Computed values

reaction Ir(C2H4)(Cp)* → Ir(Cp)* + C2H4* on Ir(100) by optB88-vdW//rev-vdW-DF2 (remark: this method puts whole depositions too far uphill; an adsorbate's ring lies on the surface, and has nearly left its metal) => reaction energy (each species adsorbed separately) -0.36 eV
hydroxylated monoclinic HfO2(-111), with 2.3 terminal OH and 2.3 bridging OH per nm², surface Hf atom (bonded to 6 O, and to O of the adsorbate; 1.5 Å below the adsorbate-free surface's top heavy atom; one of 2 alike) beside intact adsorbed Hf(OiPr)4, coverage 0.57 per nm² by r²SCAN ΔSCF on r²SCAN+rVV10 geometries (remark: its lab check passed, but had no case like this; less sure for a transition metal in a compound) => core-level Hf 4f7/2 binding-energy shift (relative to the substrate's own line) 0.03 eV, initial-state part of the Hf 4f7/2 shift (relative to the substrate's own line) -0.05 eV, final-state (screening) part of the Hf 4f7/2 shift (relative to the substrate's own line) 0.08 eV
3C-SiC (F-43m), C on Si's site next to O on C's site, 3C polytype, charge +1, spin 1/2, about C3v symmetry, nucleus: C with 3 C at 1.56 Å, part of the defect and with the most spin by PBEsol on HSE06 geometries => isotropic ¹³C hyperfine coupling a 32.0 MHz, axial ¹³C hyperfine coupling b (A∥ = a + 2b) 24.2 MHz, net spin on the atom (in its Voronoi cell) 0.229 electrons
transition state of the gas-phase protolysis WH2Cp2 + CH3CH(CH3)OH → WH(CH3CH(CH3)O)Cp2 + H2, singlet path by ωB97X-D3(BJ) => H-H distance (forming bond) 0.96 Å, H-H Mayer bond order (forming bond) 0.58
clean rutile TiO₂(110) slab, ordered monolayer of the carboxylic acid C19H38O2 (R-COOH → RCOO* + H*, R = octadecyl, H* on a surface anion) by BEEF-vdW on rev-vdW-DF2 geometries (remark: not checked against measurements; sensitive to the slab's thickness; a small difference, which magnifies errors) => reaction energy per added molecule (on going from 2.61 to 3.49 per nm², negative if favourable) -2.0 eV
Sb impurity at the (101̄2) symmetric tilt boundary with [12̄10] tilt axis in hexagonal close-packed Ru, one solute atom per 0.69 nm² by RPBE (remark: the same calculation in r2SCAN missed its lab check) => segregation energy from a substitutional site in bulk Ru (negative if bound) (most stable site) -0.38 eV
α-quartz SiO₂(0001) with 9.7 geminal silanols per nm² plus 5.6 HCl per nm², one impact of a neutral 25 eV Ar atom, incident along the normal, on a line that passes 1.41 Å from Cl 2.6 Å above the top and 1.92 Å from H 2.7 Å above the top, slab at 0 K by r²SCAN molecular dynamics (remark: not checked against measurements; a longer run might end differently; one trajectory, not a mean) => number of the slab's bonds left broken (between the atoms that remain, after relaxing) 1, number of new bonds in the slab (between the atoms that remain, after relaxing) 1
amorphous In-Ga-Zn oxide (In:Ga:Zn = 4:2:3), Ga atom (bonded to 4 O; 2.44 Å from the defect) at an O vacancy with one H 2.2 Å away (charge -1; as H on metal; the missing O was bonded to 2 In and 2 Ga; the metals nearest to the vacant site are In at 1.5 Å, Zn at 1.7 Å, In at 2.3 Å, Ga at 2.8 Å and Ga at 3.7 Å) by HSE06 on r²SCAN geometries (remark: such values missed their lab check; a learned potential made the glass; metals trap two of the electrons, and in HSE06 such forms are almost never as stable as charge +1) => quadrupole coupling C_Q of ⁷¹Ga 20.4 MHz
first transition state in the aqueous oxidation of the Ge-H bond of Ge(GeH3)(OH)2-H (a cluster model of germanium) by H2O2, 3 further explicit waters, etchant at 1 mol/L, multistep oxidation; at this point: Ge-O forms and 2 H transfers by ωB97M-V/SMD//B3LYP-D4 => Ge-H Wiberg bond order (bond to the leaving group) 0.89, intrinsic atomic orbital charge on the central Ge 1.00 e, intrinsic atomic orbital charge on the leaving H -0.12 e, Ge-O Wiberg bond order (forming bond) 0.36
gas-phase dissociative electron attachment e⁻ + Ti(SiH3)(NMe2)3 → Ti(SiH3)(NMe2)2 + NMe2⁻ by r²SCAN-D4//ωB97X-D3(BJ) (remark: not checked against measurements) => thermochemical threshold energy at 0 K 3.16 eV
a-In-Ga-O (cation ratio In:Ga = 2:1), O atom (of a hydroxyl; neighbours In at 2.20 Å (which has 6 O), In at 2.20 Å (7 O), In at 2.48 Å (6 O); H at 0.989 Å; 0.99 Å from the defect) at interstitial H (charge +1; as a hydroxyl; nearest metals In at 2.5 Å, In at 2.6 Å, Ga at 2.6 Å, In at 3.0 Å and In at 3.3 Å) by HSE06 on r²SCAN geometries (remark: such values missed their lab check; a learned potential made the glass) => quadrupole coupling C_Q of ¹⁷O -5.02 MHz, field-gradient asymmetry η 0.56
theta-Al₂O₃ (C2/m), Ga(Al)-V(Al) complex, charge -2, spin 1/2, on the Al site with 4 O at a mean 1.77 Å and the Al site with 4 O at a mean 1.77 Å, about C1 symmetry, nucleus: O with 4 Al at 1.80 to 2.07 Å, 2.62 Å from the atom with the most spin by DD-PBE0 on HSE06 geometries => isotropic ¹⁷O hyperfine coupling a -7.20 MHz, axial ¹⁷O hyperfine coupling b (A∥ = a + 2b) -5.16 MHz, quadrupole coupling eQVzz/h of ¹⁷O -0.96 MHz, net spin on the atom (in its Voronoi cell) 0.026 electrons
Ti diffusion along the Σ17 (530)[001] symmetric tilt grain boundary in bcc Mo by DFT-r2SCAN (remark: this method missed its lab check; may depend on the cell's width) => activation energy in the easiest direction minus the bulk's -1.83 eV, activation energy in the easiest direction minus the bulk's, plus the segregation energy -1.75 eV
bare Pt(111) surface, ordered monolayer of the carboxylic acid C12H24O2 (R-COOH → RCOO* + ½ H2, R = undecyl), 4.28 molecules per nm², 2 per cell by rev-vdW-DF2 (remark: this kind of calculation missed its lab check) => monolayer thickness (from the uncoated surface's top atom to the molecules', not counting H) 13.5 Å
amorphous In-Ga-Zn oxide (In:Ga:Zn = 10:1:1), O atom (bonded to 4 In; 3.38 Å from the defect) at an O vacancy with one H 2.5 Å away (charge -1; as H on metal; the missing O was bonded to 3 In and 1 Ga; the metals nearest to the vacant site are Ga at 1.6 Å, In at 2.1 Å, In at 2.2 Å, In at 2.4 Å and In at 3.6 Å) by DFT-r2SCAN (remark: such values missed their lab check; a learned potential made the glass; the structure isn't a minimum in HSE06; metals trap two of the electrons, and in HSE06 such forms are almost never as stable as charge +1; the sign means little, as η is near 1) => quadrupole coupling C_Q of ¹⁷O -2.50 MHz, field-gradient asymmetry η 0.98
Al2O3 on cation-terminated In0.5Ga0.5As(001), Al atom (bonded to 3 O at 1.70 to 1.80 Å and 1 In at 2.79 Å; 1.9 Å from the defect's centre; 2.6 Å into the amorphous Al2O3 from the interface) at an O vacancy (charge 0; 0.8 Å into the amorphous Al2O3 from the interface) in a stack by DFT-HSE06 (remark: one small model of the interface; the alloy is an ordered stand-in; atoms move off their sites) => intrinsic-atomic-orbital (IAO) charge of Al (ground state) 1.14 e